First-principles data

the Co2AuSn4(0001) surface (R-3m, no. 166) (thickness t = 9.0 Å) was studied in HSE06 hybrid DFT, where its work function equals 4.21 eV.

the SrPd2Sb(100) surface (Pnma, no. 62) (thickness t = 11.6 Å) was studied in DFT-LDA, where its work function equals 4.13 eV.

Within HSEsol, the Cu2GeS2Te(100) surface (Imm2, no. 44) (thickness t = 5.9 Å) is found to have a work function of 5.79 eV.

the Y2PtAg(110) surface (P4/mmm, no. 123) (thickness t = 7.4 Å) was studied in r2SCAN meta-GGA, where its work function equals 3.21 eV.

Within DFT (PBEsol), the (11-20) surface of Hf2ZrNbN4 (R-3m) (4.7 Å film) is found to have a work function of 3.61 eV.

Within DFT (PBEsol), the Ca2Rh(111) surface (Fm-3m, no. 225) (thickness t = 11.8 Å) is found to have a work function of 2.66 eV.

Within r2SCAN meta-GGA, the La5SnTe4(110) surface (I4/m, no. 87) (thickness t = 14.4 Å) is found to have a work function of 2.61 eV.

Within DFT-LDA, the (110) surface of ScZrRuAg (P4mm) (6.7 Å film) is found to have a work function of 4.15 eV.